Simulation summary

m-ZrO2, Zr-site Mg (MgZr), charge -1, spin 1/2, about C1 symmetry, nucleus: Zr with 7 O at 2.03 to 2.25 Å, 2.2 Å from the atom with the most spin by DD-PBE0 on HSE06 geometries (remark: this charge is never the stable one; the isotropic part lacks core polarization) => axial hyperfine parameter b of ⁹¹Zr (defined by A∥ = a + 2b) 0.64 MHz